Calculated properties

When LaPdPtAl (P-6m2) is calculated with DFT (r2SCAN), the L* is 71, the redness (a*) is 9, the CIELAB b* is 3 and the C* (CIELAB color) is 10.
We ran r2SCAN shifted to the HSE06 gap on SrCa3Mg4Si8O24 (P2) and found that its zero-frequency electronic refractive index is 1.66, its clamped-ion dielectric permittivity ε(∞) is 2.76, its refractive index at a wavelength of 589 nm is 1.67, its long-wavelength birefringence is 0.029, its refractive-index anisotropy at 589 nm is 0.030 and its Abbe value is 75.